[PBE+D3] stishovite (silica) (remark: doubtful: it includes the strain energy of another functional's geometry): energy relative to the P6422 phase = -28.73 meV atom⁻¹
[GFN1-xTB (tight binding)] titanium dioxide (P3221): energy relative to the P6422 phase = 0.02 meV atom⁻¹
[GGA-PBE] C40 vanadium disilicide (P6222) (remark: doubtful: it includes the strain energy of another functional's geometry): energy relative to the P6422 phase = 0.02 meV atom⁻¹